Simulation summary

symmetric Σ9 (221)[1-10] tilt boundary with Mn-for-Al substitution in NiAl (CsCl prototype), 1.35 solute atoms per nm² | LDA + Landauer transport (remark: the same calculation in r2SCAN missed its lab check on pure metals' clean boundaries; a lower structure may exist; what a magnetic solute adds depends strongly on the functional; may not be converged) | ΔRA relative to the clean boundary 0.040 fΩ m² | resistance-area product 1.08 fΩ m² | average probability of electron reflection 53.4 % | Landauer conductance per unit cross-sectional area 0.4966 ×10¹⁵ S/m²
Ni-decorated Σ9 (114)[1-10] symmetric tilt grain boundary in fcc Cu, substituting for Cu, 3.69 solute atoms per nm² | r2SCAN + Landauer transport (remark: this method missed its lab check on pure metals' clean boundaries; a lower structure may exist; the solute hardly binds there; the solute's site lies off the boundary plane; may not be converged) | ΔRA relative to the clean boundary 0.041 fΩ m² | resistance-area product 0.159 fΩ m² | average probability of electron reflection 15.2 % | Landauer conductance per unit cross-sectional area 0.9604 ×10¹⁵ S/m²